DFT-PBEsol predicts that the (11-20) ordered In0.5Ga0.5As surface [P3m1, trigonal] (4.2 Å film) has an E_vac − E_CBM of 3.73 eV.